Calculated properties

formula, case, method, remark, "energy difference from the polar Pca2_1 phase, E − E(Pca2_1) [meV per formula unit]"
"barium and niobium co-doped tetragonal-phase HfO2 (P42/nmc), at 3.12% and 6.25% of cation sites, respectively", "0 GPa, Hf29Nb2BaO64 quasirandom supercell, single configuration", HSE06 on r2SCAN+rVV10 geometries, "the same calculation in r2SCAN+rVV10 missed its lab check; the tetragonal cell is distorted, and is tetragonal only on average", 36.2
tetragonal (P42/nmc) Hf0.5Zr0.5O2 with Al on 6.25% of the cation sites and H on 3.12% of the anion sites, "stress-free, one quasi-random Hf15Zr15Al2O62H2 cell", PBEsol, "the same calculation in r2SCAN+rVV10 missed its lab check; the tetragonal cell is distorted, and is tetragonal only on average", 11.8
P21/c monoclinic ZrO2 in which S occupies 3.12% of the anion sites, "variable-cell relaxation to zero stress, Zr32O62S2 supercell", r2SCAN+rVV10, not checked against measurements, -43.4
"(Ca,W)-codoped HfO2 in the non-polar Pbcn phase, with Ca on 6.25% and W on 6.25% of cation sites", "0 GPa, Hf28Ca2W2O64 quasirandom supercell, single configuration", r2SCAN+rVV10, not checked against measurements, 48.8
P21/c ZrO2 co-doped with 3.12% La on the cation sublattice and 1.56% Cl on the anion sublattice, "0 GPa, Zr31LaO63Cl quasirandom supercell, single configuration", r2SCAN, not checked against measurements, -45.5
"antipolar orthorhombic (Pbca) Hf0.5Zr0.5O2 doped with 6.25 cat.% Eu, charge-compensated by oxygen vacancies on 1.56% of the O sites", "0 GPa, Hf15Zr15Eu2O63 quasirandom supercell, single configuration", PBEsol, not checked against measurements, -9.3
"antipolar orthorhombic (Pbca) Hf0.75Zr0.25O2 doped with 6.25 cat.% Sc, charge-compensated by oxygen vacancies on 1.56% of the O sites", "0 GPa, Hf23Zr7Sc2O63 quasirandom supercell, single configuration", r2SCAN, not checked against measurements, -12.8
Pbcn-HfO2 containing 6.25 at.% La (cation basis) and 3.12 at.% H (anion basis), "0 GPa, Hf30La2O62H2 quasirandom supercell, single configuration", r2SCAN+rVV10, not checked against measurements, 66.5
"germanium and titanium co-doped tetragonal-phase Hf0.5Zr0.5O2 (P42/nmc), at 3.12% and 3.12% of cation sites, respectively", "0 GPa, Hf15Zr15GeTiO64 quasirandom supercell, single configuration", PBEsol, the same calculation in r2SCAN+rVV10 missed its lab check, 20.4
"cation-anion co-doped Hf0.5Zr0.5O2 (La on 3.12% of metal sites, H on 1.56% of anion sites) in the antipolar orthorhombic Pbca phase", "0 GPa, Zr16Hf15LaO63H quasirandom supercell, single configuration", HSE06 on r2SCAN+rVV10 geometries, not checked against measurements, -6.6
Hf0.5Zr0.5O2 in the monoclinic P21/c phase with cation-site fractions of 3.12% La and 3.12% Gd and a compensating O-site vacancy fraction of 1.56%, "0 GPa, Hf15Zr15LaGdO63 quasirandom supercell, single configuration", LDA, not checked against measurements, -22.7
"(Sr,Ta)-codoped HfO2 in the non-polar Pbcn phase, with Sr on 3.12% and Ta on 6.25% of cation sites", "0 GPa, Hf29Ta2SrO64 quasirandom supercell, single configuration", r2SCAN+rVV10, not checked against measurements, 58.3